formula, symmetry, system, method, remark, result
paratellurite (TeO2), -, "Te-site Na (NaTe), doped with 25% sodium", r2SCAN, -, lattice constant a 4.909 Å; lattice constant c 6.724 Å; mean distance from the doped site to its 4 nearest neighbours 2.308 Å; change in volume per atom -10.90 %
monoclinic LiTiP2O7, #4, -, r2SCAN, -, lattice constant a 4.917 Å; lattice constant b 8.206 Å; lattice constant c 7.005 Å
trigonal NbSnPtS6, #156, "Pt-site Ta (TaPt), 1 in every 4 substituted", r²SCAN+rVV10, -, lattice constant a 3.519 Å; lattice constant c 17.41 Å; mean distance from the doped site to its 6 nearest neighbours 2.482 Å; change in volume per atom 0.698 %
wurtzite BP, -, "P-site Br (BrP), doped with 6.25% bromine", r2SCAN, doubtful: the cell's symmetry or starting geometry may have kept it from a lower structure, lattice constant a 3.239 Å; lattice constant c 5.306 Å; mean distance from the doped site to its 4 nearest neighbours 2.305 Å; change in volume per atom 2.972 %
Ga2NP, P-4m2, "C substituting for N, 1 in 8", r2SCAN, -, lattice constant a 3.520 Å; lattice constant c 9.946 Å; mean distance from the doped site to its 4 nearest neighbours 2.003 Å; change in volume per atom 0.237 %
cubic Fe3Ge, #225, "Fe-site Au (AuFe) (next to 8 Fe), 1 in every 24 substituted", PBEsol, -, lattice constant a 5.672 Å; mean distance from the doped site to its 8 nearest neighbours 2.503 Å; change in volume per atom 2.114 %
orthorhombic W5Ag, #65, -, r2SCAN, -, lattice constant a 4.553 Å; lattice constant b 9.329 Å; lattice constant c 4.571 Å; density 17.57 g/cm³; mean distance to the nearest neighbour 2.721 Å; shortest distance between two atoms 2.677 Å
wadsleyite (Mg2SiO4), #74, "Mg-site Ni (NiMg) (site 2 of 3), 1 in every 16 substituted", HSE06, -, lattice constant a 5.701 Å; lattice constant b 11.42 Å; lattice constant c 8.253 Å; mean distance from the doped site to its 6 nearest neighbours 2.084 Å; change in volume per atom -0.100 %
orthorhombic WO3, #19, -, PBEsol, -, lattice constant a 5.297 Å; lattice constant b 5.346 Å; lattice constant c 7.709 Å
Zr4PdAg, P4/mmm, -, r2SCAN, -, lattice constant a 3.303 Å; lattice constant c 11.37 Å; density 7.753 g/cm³; mean distance to the nearest neighbour 2.957 Å; shortest distance between two atoms 2.897 Å
rhombohedral Ca4N2BrI, #166, -, HSE06, -, lattice constant a 3.751 Å; lattice constant c 42.55 Å; density 3.796 g/cm³; mean distance to the nearest neighbour 2.655 Å; shortest distance between two atoms 2.476 Å
hexagonal Ba2IrO6, #186, -, r2SCAN, -, lattice constant a 5.725 Å; lattice constant c 9.290 Å
monoclinic Pb6SnSe4Te3, #8, -, r2SCAN, -, lattice constant a 7.726 Å; lattice constant b 4.461 Å; lattice constant c 25.61 Å
tetragonal Cu2ZnI4, #121, -, r2SCAN, -, lattice constant a 6.071 Å; lattice constant c 11.91 Å
monoclinic Ba2Cd2Sb3, #12, "Cd-site In (InCd) (site 1 of 2), 1 in every 8 substituted", r2SCAN, -, lattice constant a 18.16 Å; lattice constant b 4.902 Å; lattice constant c 13.58 Å; mean distance from the doped site to its 4 nearest neighbours 2.935 Å; change in volume per atom 0.536 %
monoclinic Na2TlAs, #11, -, r2SCAN, -, lattice constant a 6.364 Å; lattice constant b 4.508 Å; lattice constant c 7.883 Å